First-principles data

- Mn<sub>3</sub>Mg<sub>2</sub>O<sub>8</sub> in C2/m, #12: r2SCAN+U energy above the ground-state hull 6 meV atom⁻¹, ρ<sub>calc</sub> 4.31 g/cm³